Simulation summary

monoclinic YScGe2O7 in C2 by PBEsol => εs 12.3
monoclinic Mg2Si2P3Bi in C2 by r²SCAN+D4 (remark: doubtful) => εs 12.2
FrTl2NbS4 in I-42m, +1.6% uniaxial strain along [110], other dimensions held by PBEsol => εs 16.5
monoclinic Li2ZnGeS2Se2 in C2 by PBEsol => εs 8.5
triclinic CuBiW2O8 in P1, biaxially strained by -1% in the (001) plane by r2SCAN => εs 45.0
monoclinic K2HOCl in P21/m by PBEsol => εs 6.8
TlCdInI2Br4 in C2 by r²SCAN+D3(BJ)-ATM => εs 10.6
orthorhombic ScInN2 in Pmma by PBEsol (remark: doubtful) => εs 26.3
rhombohedral LuInC3N6 in R3 by r2SCAN => εs 8.6
orthorhombic CsAuCdSe2 in Cmme by PBEsol => εs 11.4
orthorhombic BaScAgSe3 in Cmcm by PBEsol (remark: doubtful) => εs 25.4
rhombohedral InGa4P5 in R3m, +2% uniaxial strain parallel to [0001] by r2SCAN => εs 12.0